First-principles data

formula & symmetry & theory & basal-plane ρλ [10⁻¹⁶ Ω m²] & ρ_0λ along c [10⁻¹⁶ Ω m²] \\
\hline
LiRu & P-6m2 & vdW-DF & 3.708 & 484.9 \\